Calculated properties

(10-14) HfYN₂ surface in R-3m by DFT (r2SCAN) => surface formation energy 1.41 J/m²
BaPoO₃ in Pnma by DFT (r2SCAN) => computed band-gap energy 0.19 eV
Zn₂GeO₄ in R-3 by r2SCAN+rVV10, without spin-orbit coupling, over all directions => average electron effective mass 0.31 mₑ
Zr₂GeSiSe₂ in P-4m2 by DFT (r2SCAN) => bulk elastic modulus 109 GPa
VLiF₆ in P-31c by r2SCAN+U+rVV10 => shear modulus 8 GPa, Young modulus 21 GPa
(0 0 1) Ti₃GeSi₂ surface in Cmcm, sites: 1 by RPA, on RPBE's structures => hydrogen adsorption energy in the random phase approximation -0.23 eV, nitrogen adsorption energy in the random phase approximation -1.29 eV, RPA adsorption energy of H relative to that of N 1.07 eV
Na3NbS4 in P-421c, (101) surface by r2SCAN+rVV10 (remark: may be polar) => surface formation energy 0.59 J/m²
wolframite InTaO4 in P2/c, neutral O vacancy, O-rich by r2SCANh => formation energy 5.20 eV